DFT results

O3 adsorbed on α-cristobalite SiO2(101) with 4.9 Cl per nm², coverage 0.61 per nm², reacted: O3Cl (with Cl from the surface, on Si)
functional: ωB97M-V//r2SCAN+rVV10
remark: not checked against measurements; other products may be lower
energy of reactive adsorption from the gas phase, negative for exothermic adsorption: -0.47 eV

Si2H6 adsorbed on bare Cu(100), coverage 0.99 per nm², reacted: split into 2 × SiH3 (on Cu), 1 Si-Si bond opened
functional: r2SCAN+rVV10
remark: this method missed its lab check; other products may be lower
energy of reactive adsorption from the gas phase, negative for exothermic adsorption: -2.40 eV

Ti(NMe2)4 adsorbed on bare rutile SnO2(110), coverage 0.78 per nm², reacted: split into TiC6H18N3 (on O and Sn) and C2H6N (on O), 1 Ti-N and 1 C-H bonds opened and 1 N-H bond formed
functional: rev-vdW-DF2//r2SCAN+rVV10
remark: not checked against measurements; electrons probably enter the slab's conduction band, so it's sensitive to the cell and method; depends on the slab's thickness; other products may be lower
energy of reactive adsorption from the gas phase, negative for exothermic adsorption: -3.60 eV

Si2H6 adsorbed on Ge(100)-(2×1), with one OH and one H on each dimer, and every OH on the same side of the row, coverage 0.78 per nm², reacted: split into SiOH3 (with OH from the surface, on Ge) and SiH4 (unbound), 1 Si-H and 1 Si-Si bonds opened and 1 Si-H bond formed
functional: rev-vdW-DF2//r2SCAN+rVV10
remark: not checked against measurements; other products may be lower
energy of reactive adsorption from the gas phase, negative for exothermic adsorption: -1.37 eV

MoCl5/Si0.5Ge0.5(100)-p(2×2), bare surface, buckled dimers, coverage 0.82 per nm², reacted: split into MoCl3 (on Ge and Si) and 2 × Cl (on Si), 2 Mo-Cl bonds opened
functional: r2SCAN+rVV10
remark: this method missed its lab check; one random arrangement of the alloy; other products may be lower
energy of reactive adsorption from the gas phase, negative for exothermic adsorption: -4.40 eV

Si2H6 on the clean bixbyite In2O3(111) surface, coverage 0.56 per nm², reacted: split into 2 × SiH3 (on O), 1 Si-Si bond opened
functional: RPBE-D3//r2SCAN+rVV10
remark: not checked against measurements; electrons probably enter the slab's conduction band, so it's sensitive to the cell and method; other products may be lower
energy of reactive adsorption from the gas phase, negative for exothermic adsorption: -3.34 eV

OH adsorbed on GaN(0001), with H on three in four of the top Ga atoms, coverage 0.95 per nm², reacted: OH2 (with H from the surface, on Ga)
functional: HSE06-D3//r2SCAN+rVV10
remark: not checked against measurements; the slab has an unscreened polarization field; other products may be lower
energy of reactive adsorption from the gas phase, negative for exothermic adsorption: -3.03 eV

PH3/Ru(10-10), clean surface, coverage 1.09 per nm², reacted: split into PH (on Ru) and 2 × H (on Ru), 2 P-H bonds opened
functional: rev-vdW-DF2
remark: the same calculation in r2SCAN+rVV10 missed its lab check; other products may be lower
energy of reactive adsorption from the gas phase, negative for exothermic adsorption: -3.69 eV